[rev-vdW-DF2 on r²SCAN+rVV10 geometries] Ne/1H-WS₂ (one Ne atom, free-standing monolayer, one top-side V_S) (remark: r2SCAN+rVV10 missed its lab check on the few such cases measured): adsorption energy (in its physisorption well on the upper side, negative if bound) = -0.061 eV
[rev-vdW-DF2] reaction Ir(hfac)* → Ir(CF3C(O)CC(CF3)O)* + H* on Ir(111), hfac: hexafluoroacetylacetonate (remark: this method missed its lab check): activation barrier from the adsorbed reactant = 1.24 eV
[ωB97M-V//PBE0-D3(BJ)] gas-phase reaction MoI4 + NH3 → MoI3(NH2) + HI (remark: not checked against measurements): reaction enthalpy at 298 K = 48.5 kJ/mol, Gibbs energy of reaction at 298 K and 1 bar = 40 kJ/mol, Gibbs energy of reaction at 500 K and 1 bar = 33 kJ/mol, Gibbs energy of reaction at 700 K and 1 bar = 25 kJ/mol
[PBE0-D3(BJ)] the gas-phase reaction BMe2(OiPr) → BMe(OiPr) + Me: B-C distance to the leaving ligand in the reactant = 1.579 Å, total Wiberg-Mayer bond order to the leaving ligand = 0.99, relaxed force constant of the bond that breaks = 353 N/m, Bader charge on the leaving ligand in the reactant = -0.67 e, electronic dissociation energy to unrelaxed fragments = 479 kJ/mol